* cubic La3Au3Bi4(100) slab (I-43d), terminated by half a plane of La2Au2 over 2 Bi: r2SCAN+rVV10 mean in-plane tensile surface stress 1.0 N/m